Compound & System & Method & Remark & Result \\
\hline
transition state of the gas-phase protolysis Mo(CH2CHCH2)Cp(CO)2 + HBr → MoCpBr(CO)2 + CH3CHCH2 & singlet reaction channel & ωB97X-D3(BJ) & - & distance between the H and C atoms of the bond being made 1.36 angstrom; Mayer bond order of the forming H-C bond 0.41 \\
AlClI3(ads) → AlClI2(ads) + I(ads) on Al-terminated NiAl(100) & - & harmonic transition-state theory on optB88-vdW//rev-vdW-DF2 & the same calculation in rev-vdW-DF2 missed its lab check on barriers & log10 of the reverse rate coefficient in s⁻¹ per surface site at 300 °C, for unit coverages of the reacting species 11.2 \\